FePd₉Ga₂ [P4/mmm, No. 123]; r2SCAN; electrons per atom (filled shells, Fe 3d) 6.3; band centre from the Fermi level (filled shells, Fe 3d) -4.05 eV; electrons per atom (filled shells, Pd 4d) 9.3; band centre from the Fermi level (filled shells, Pd 4d) -2.79 eV; electrons per atom (filled shells, Ga 4s) 1.2; band centre from the Fermi level (filled shells, Ga 4s) -6.46 eV
V₅GaSi₂ [I4/mcm, No. 140]; r2SCAN; electrons per atom (filled shells, Ga 4p) 2.6; band centre from the Fermi level (filled shells, Ga 4p) -3.46 eV
K(NH₃)₂Cl [C2/c, No. 15]; r2SCAN+rVV10; electrons per atom (filled shells, K 3p) 6.0; band centre from the valence band top (filled shells, K 3p) -11.40 eV; electrons per atom (filled shells, N 2p) 4.4; band centre from the valence band top (filled shells, N 2p) -3.78 eV; electrons per atom (filled shells, H 1s) 0.5; band centre from the valence band top (filled shells, H 1s) -5.61 eV
ordered Na₀.₇₅Li₀.₂₅H [Cmmm, No. 65]; r2SCAN; electrons per atom (filled shells, H 1s) 1.6; band centre from the valence band top (filled shells, H 1s) -1.08 eV